Simulation summary

Within vdW-DF-C09, NiCoAl (space group No. 216) (-2.25% biaxial strain in (001), no Poisson relaxation) is found to have a density of states within about 0.2 eV of the Fermi energy of 1.502 states/eV per atom, a Fermi velocity averaged over the Fermi surface of 1.622 10⁵ m/s, a spin polarisation of the electronic states near the Fermi level of -65.11 % and a largest single-site spin moment (m_max) of 0.587 μ_B.
Ti2NI (space group P-6m2) was studied in PBEsol, where its density of states within about 0.2 eV of the Fermi energy equals 0.696 states/eV per atom and its Fermi velocity averaged over the Fermi surface equals 2.395 10⁵ m/s.
Within SCAN, cubic titanium(II) hydride is found to have a density of states within about 0.2 eV of the Fermi energy of 0.543 states/eV per atom and a Fermi velocity averaged over the Fermi surface of 2.001 10⁵ m/s.
Within PBE, a 2D sheet of SnVS4 is found to have a density of states within about 0.2 eV of the Fermi energy of 0.423 states/eV per atom, a spin polarisation of the electronic states near the Fermi level of 70.58 % and a largest single-site spin moment (m_max) of 0.806 μ_B.
Li3Ge2 (space group No. 127) was studied in PBE (remark: doubtful), where its density of states within about 0.2 eV of the Fermi energy equals 0.279 states/eV per atom.
Within LDA, ReMoO6 (space group No. 123) ((001)-plane biaxial strain: -2%) is found to have a density of states within about 0.2 eV of the Fermi energy of 0.146 states/eV per atom, a strain energy of 25.31 meV atom⁻¹ and a mean in-plane stress (negative in compression) of -16.11 GPa.
Within r2SCAN, GaTaSe4 (space group No. 10) (uniaxially strained by +3% along [001]) is found to have a density of states within about 0.2 eV of the Fermi energy of 0.253 states/eV per atom.
VTa2NbN4 (space group No. 156) (at a pressure of 3 GPa) was studied in r2SCAN+rVV10, where its density of states within about 0.2 eV of the Fermi energy equals 0.303 states/eV per atom.
Within PBEsol, PtNi3Al4 (space group No. 123) (+1.8% shear deformation between [001] and [110]) is found to have a density of states within about 0.2 eV of the Fermi energy of 0.408 states/eV per atom, a strain energy of 1.295 meV atom⁻¹ and a shearing stress (τ) of 1.934 GPa.
Al2Se2Te (space group R3m) (on the lattice of Ga2Se2Te) was studied in LDA, where its density of states within about 0.2 eV of the Fermi energy equals 0.208 states/eV per atom.
Within LDA, CsCuVN2 (space group No. 115) is found to have a density of states within about 0.2 eV of the Fermi energy of 0.472 states/eV per atom, a largest single-site spin moment (m_max) of 0.001 μ_B and a spin polarisation of the electronic states near the Fermi level of -1.44 %.
Within LDA, LaAgSb2 (space group No. 129) (+2.4% biaxial strain in (100), no Poisson relaxation) (remark: doubtful) is found to have a density of states within about 0.2 eV of the Fermi energy of 0.249 states/eV per atom.